When an O atom (bonded to 2 In and 1 Ga; 3.52 Å from the defect) at two interstitial H from a split H2 (charge 0; as one H on metal and a hydroxyl; the metals nearest to either H are Zn at 1.7 Å, Zn at 2.0 Å, In at 2.5 Å, In at 2.6 Å and In at 2.6 Å) in amorphous phase of In-Ga-Zn-O with 5:1:3 cation stoichiometry is calculated with LAK on r²SCAN geometries (remark: such values missed their lab check; a learned potential made the glass), the ¹⁷O quadrupolar coupling constant C_Q is 3.92 MHz.
We ran HSE06 on r²SCAN geometries on an O atom (bonded to 1 In and 3 Zn; 3.08 Å from the defect) at an O vacancy holding one H (charge +1; as H on metal; the missing O was bonded to 1 In and 3 Zn; nearest metals Zn at 2.0 Å, Zn at 2.1 Å, In at 2.4 Å, Zn at 2.8 Å and Zn at 3.4 Å) in indium zinc oxide (amorphous, 1 In per 3 Zn) (remark: such values missed their lab check; a learned potential made the glass) and found that its ¹⁷O quadrupolar coupling constant C_Q is 3.18 MHz.
When an O atom (bonded to 1 In, 2 Ga and 1 Zn; 2.67 Å from the defect) at an O vacancy with one H 2.9 Å away (charge -1; as H on metal; the missing O was bonded to 2 In, 1 Ga and 1 Zn; the metals nearest to the vacant site are Ga at 1.4 Å, In at 2.0 Å, In at 2.2 Å, Zn at 2.4 Å and Ga at 3.2 Å) in amorphous phase of In-Ga-Zn-O with 3:1:1 cation stoichiometry is calculated with LAK on r²SCAN geometries (remark: such values missed their lab check; a learned potential made the glass; the structure isn't a minimum in HSE06; it may ionize in a larger cell; metals trap two of the electrons, and in HSE06 such forms are almost never as stable as charge +1; the sign means little, as η is near 1), the ¹⁷O quadrupolar coupling constant C_Q is -2.80 MHz.
We ran DFT-r2SCAN on an O atom (bonded to 3 In and 2 Ga; 3.26 Å from the defect) at an O vacancy holding one H (charge -1; as H on metal; the missing O was bonded to 2 In and 2 Ga; nearest metals In at 1.9 Å, Ga at 1.9 Å, Ga at 2.1 Å, In at 2.6 Å and Ga at 3.5 Å) in amorphous In-Ga oxide (In:Ga = 2:1) (remark: such values missed their lab check; a learned potential made the glass; metals trap two of the electrons, and in HSE06 such forms are almost never as stable as charge +1) and found that its ¹⁷O quadrupolar coupling constant C_Q is 2.05 MHz and its electric field gradient asymmetry parameter is 0.64.
When an O atom (bonded to 4 In at 2.10 to 2.17 Å) in amorphous In-Zn oxide (In:Zn = 5:1) (defect-free, quenched sample 3) is calculated with DFT-r2SCAN (remark: such values missed their lab check; a learned potential made the glass), the ¹⁷O quadrupolar coupling constant C_Q is 2.04 MHz and the electric field gradient asymmetry parameter is 0.30.
We ran DFT-r2SCAN on an O atom (of a hydroxyl; neighbours Ga at 1.93 Å (which has 5 O), Zn at 2.04 Å (5 O); H at 0.984 Å; 0.98 Å from the defect) at interstitial H (charge -1; as a hydroxyl; nearest metals Zn at 2.6 Å, Ga at 2.6 Å, Zn at 2.7 Å, Zn at 2.8 Å and Ga at 2.9 Å) in amorphous Ga-Zn oxide (Ga:Zn = 1:1) (remark: such values missed their lab check; a learned potential made the glass; metals trap two of the electrons) and found that its ¹⁷O quadrupolar coupling constant C_Q is -5.08 MHz and its electric field gradient asymmetry parameter is 0.80.
We ran LAK on r²SCAN geometries on an O atom (of a hydroxyl; neighbours Zn at 1.97 Å (which has 4 O), Zn at 2.13 Å (5 O), In at 2.41 Å (6 O); H at 0.972 Å; 0.97 Å from the defect) at interstitial H (charge -1; as a hydroxyl; nearest metals Zn at 2.5 Å, Zn at 2.5 Å, In at 2.7 Å, In at 2.9 Å and Zn at 3.0 Å) in indium zinc oxide (amorphous, 1 In per 2 Zn) (remark: such values missed their lab check; a learned potential made the glass; it may ionize in a larger cell; metals trap two of the electrons, and in HSE06 such forms are almost never as stable as charge +1; includes a lasting rearrangement of the glass) and found that its ¹⁷O quadrupolar coupling constant C_Q is -6.32 MHz and its electric field gradient asymmetry parameter is 0.38.
When an O atom (bonded to 2 In and 2 Zn at 1.95 to 2.25 Å) in amorphous phase of In-Ga-Zn-O with 1:1:2 cation stoichiometry (pristine, quenched model 8) is calculated with DFT-r2SCAN (remark: such values missed their lab check; a learned potential made the glass), the ¹⁷O quadrupolar coupling constant C_Q is 2.21 MHz and the electric field gradient asymmetry parameter is 0.71.
We ran HSE06 on r²SCAN geometries on an O atom (bonded to 2 In and 1 Zn; 1.71 Å from the defect) at interstitial H (charge -1; as a hydroxyl; nearest metals Zn at 2.5 Å, In at 2.7 Å, In at 2.8 Å, In at 3.0 Å and Zn at 3.1 Å) in amorphous phase of In-Ga-Zn-O with 2:1:2 cation stoichiometry (remark: such values missed their lab check; a learned potential made the glass; metals trap two of the electrons, and in HSE06 such forms are almost never as stable as charge +1; includes a lasting rearrangement of the glass) and found that its ¹⁷O quadrupolar coupling constant C_Q is 4.49 MHz.
We ran LAK on r²SCAN geometries on an O atom (bonded to 2 In and 2 Zn; 3.85 Å from the defect) at an O vacancy (charge 0; the missing O was bonded to 3 In; nearest metals In at 1.9 Å, In at 2.0 Å, In at 2.6 Å, Ga at 2.7 Å and Ga at 3.2 Å) in amorphous phase of In-Ga-Zn-O with 2:1:3 cation stoichiometry (remark: such values missed their lab check; a learned potential made the glass) and found that its ¹⁷O quadrupolar coupling constant C_Q is 1.54 MHz.
When an O atom (bonded to 1 In and 2 Ga; 3.81 Å from the defect) at interstitial H (charge -1; as H on metal; nearest metals In at 1.7 Å, Ga at 2.7 Å, In at 2.8 Å, Ga at 2.8 Å and Ga at 3.4 Å) in amorphous In-Ga oxide (In:Ga = 1:1) is calculated with LAK on r²SCAN geometries (remark: such values missed their lab check; a learned potential made the glass; usually not the lowest form at this charge), the ¹⁷O quadrupolar coupling constant C_Q is 4.89 MHz.
When an O atom (bonded to 2 In and 2 Zn; 2.96 Å from the defect) at interstitial H (charge -1; as a hydroxyl; nearest metals Zn at 2.4 Å, Zn at 2.4 Å, Zn at 2.4 Å, Ga at 2.6 Å and In at 2.7 Å) in amorphous phase of In-Ga-Zn-O with 5:1:6 cation stoichiometry is calculated with HSE06 on r²SCAN geometries (remark: such values missed their lab check; a learned potential made the glass; it may ionize in a larger cell; metals trap two of the electrons, and in HSE06 such forms are almost never as stable as charge +1; includes a lasting rearrangement of the glass; the sign means little, as η is near 1), the ¹⁷O quadrupolar coupling constant C_Q is -2.48 MHz.
When an O atom (bonded to 3 In; 3.38 Å from the defect) at an O vacancy holding two H (charge +2; as one H on metal and a hydroxyl; the missing O was bonded to 2 In and 2 Ga; nearest metals Ga at 1.8 Å, In at 2.4 Å, Ga at 2.4 Å, In at 2.4 Å and Ga at 3.4 Å) in amorphous In-Ga oxide (In:Ga = 3:1) is calculated with DFT-r2SCAN (remark: such values missed their lab check; a learned potential made the glass), the ¹⁷O quadrupolar coupling constant C_Q is 4.77 MHz and the electric field gradient asymmetry parameter is 0.44.
When an O atom (bonded to 3 Ga; 3.68 Å from the defect) at an O vacancy (charge +2; the missing O was bonded to 3 Ga; nearest metals Ga at 2.6 Å, Ga at 2.7 Å, Ga at 2.8 Å, Ga at 3.0 Å and Ga at 3.4 Å) in gallium zinc oxide (amorphous, 5 Ga per 1 Zn) is calculated with LAK on r²SCAN geometries (remark: such values missed their lab check; a learned potential made the glass), the ¹⁷O quadrupolar coupling constant C_Q is -4.48 MHz.
When an O atom (bonded to 3 In and 1 Zn; 3.80 Å from the defect) at an O vacancy with one H 2.5 Å away (charge -1; as H on metal; the missing O was bonded to 4 In; the metals nearest to the vacant site are In at 1.6 Å, In at 1.9 Å, In at 2.4 Å, In at 2.6 Å and Zn at 3.6 Å) in indium zinc oxide (amorphous, 2 In per 1 Zn) is calculated with DFT-r2SCAN (remark: such values missed their lab check; a learned potential made the glass; it may ionize in a larger cell; metals trap two of the electrons, and in HSE06 such forms are almost never as stable as charge +1; the sign means little, as η is near 1), the ¹⁷O quadrupolar coupling constant C_Q is 2.61 MHz and the electric field gradient asymmetry parameter is 0.98.
When an O atom (bonded to 2 In and 2 Zn at 2.00 to 2.21 Å) in amorphous phase of In-Ga-Zn-O with 2:3:1 cation stoichiometry (pristine, quenched model 5) is calculated with HSE06 on r²SCAN geometries (remark: such values missed their lab check; a learned potential made the glass), the ¹⁷O quadrupolar coupling constant C_Q is 2.16 MHz.
When an O atom (bonded to 3 In; 1.51 Å from the defect) at interstitial H (charge +1; as a hydroxyl; nearest metals In at 2.6 Å, In at 2.6 Å, Zn at 2.7 Å, In at 2.8 Å and In at 3.3 Å) in amorphous In-Ga-Zn oxide (In:Ga:Zn = 10:1:1) is calculated with HSE06 on r²SCAN geometries (remark: such values missed their lab check; a learned potential made the glass), the ¹⁷O quadrupolar coupling constant C_Q is -3.58 MHz.
When an O atom (bonded to 3 Ga; 3.67 Å from the defect) at interstitial H (charge +1; as a hydroxyl; nearest metals Ga at 2.3 Å, Ga at 2.4 Å, Ga at 2.7 Å, Ga at 3.0 Å and Ga at 3.0 Å) in amorphous phase of In-Ga-Zn-O with 1:4:1 cation stoichiometry is calculated with LAK on r²SCAN geometries (remark: such values missed their lab check; a learned potential made the glass), the ¹⁷O quadrupolar coupling constant C_Q is 4.59 MHz.
We ran HSE06 on r²SCAN geometries on an O atom (of a hydroxyl; neighbours Ga at 1.85 Å (which has 4 O), In at 2.12 Å (6 O); H at 1.019 Å; 1.02 Å from the defect) at interstitial H (charge +1; as a hydroxyl; nearest metals Ga at 2.4 Å, Ga at 2.5 Å, In at 2.5 Å, Ga at 2.7 Å and Ga at 3.3 Å) in amorphous In-Ga oxide (In:Ga = 1:5) (remark: such values missed their lab check; a learned potential made the glass) and found that its ¹⁷O quadrupolar coupling constant C_Q is 6.50 MHz and its electric field gradient asymmetry parameter is 0.29.
When an O atom (bonded to 3 In and 1 Zn; 3.12 Å from the defect) at an O vacancy (charge 0; the missing O was bonded to 2 In and 2 Zn; nearest metals In at 1.7 Å, In at 2.0 Å, Zn at 2.1 Å, Zn at 2.5 Å and In at 3.6 Å) in indium zinc oxide (amorphous, 1 In per 1 Zn) is calculated with HSE06 on r²SCAN geometries (remark: such values missed their lab check; a learned potential made the glass; the sign means little, as η is near 1), the ¹⁷O quadrupolar coupling constant C_Q is -1.63 MHz.
When an O atom (bonded to 2 Ga and 1 Zn at 1.88 to 1.90 Å) in gallium zinc oxide (amorphous, 2 Ga per 1 Zn) (pristine, quenched model 5) is calculated with DFT-r2SCAN (remark: such values missed their lab check; a learned potential made the glass), the ¹⁷O quadrupolar coupling constant C_Q is 5.18 MHz and the electric field gradient asymmetry parameter is 0.60.
When an O atom (bonded to 1 In and 2 Ga; 3.52 Å from the defect) at an O vacancy with one H 2.3 Å away (charge -1; as H on metal; the missing O was bonded to 1 In and 3 Ga; the metals nearest to the vacant site are Ga at 1.6 Å, Ga at 1.7 Å, Ga at 2.3 Å, In at 2.7 Å and Ga at 3.3 Å) in indium gallium oxide (amorphous, 1 In per 2 Ga) is calculated with HSE06 on r²SCAN geometries (remark: such values missed their lab check; a learned potential made the glass; metals trap two of the electrons, and in HSE06 such forms are almost never as stable as charge +1), the ¹⁷O quadrupolar coupling constant C_Q is -4.67 MHz.
We ran HSE06 on r²SCAN geometries on an O atom (bonded to 2 In and 1 Ga; 3.12 Å from the defect) at an O vacancy (charge 0; the missing O was bonded to 3 In and 1 Ga; nearest metals In at 1.9 Å, In at 2.1 Å, In at 2.4 Å, Ga at 2.4 Å and Ga at 3.7 Å) in amorphous phase of In-Ga-Zn-O with 3:2:1 cation stoichiometry (remark: such values missed their lab check; a learned potential made the glass; it may ionize in a larger cell) and found that its ¹⁷O quadrupolar coupling constant C_Q is 5.36 MHz.
We ran LAK on r²SCAN geometries on an O atom (bonded to 3 In; 2.58 Å from the defect) at an O vacancy with one H 4.0 Å away (charge -1; as H on metal; the missing O was bonded to 1 In, 1 Ga and 1 Zn; the metals nearest to the vacant site are Ga at 1.4 Å, In at 1.7 Å, Zn at 2.2 Å, Zn at 3.3 Å and In at 3.5 Å) in InGaZnO4 with an amorphous structure (remark: such values missed their lab check; a learned potential made the glass; metals trap two of the electrons, and in HSE06 such forms are almost never as stable as charge +1) and found that its ¹⁷O quadrupolar coupling constant C_Q is 4.89 MHz.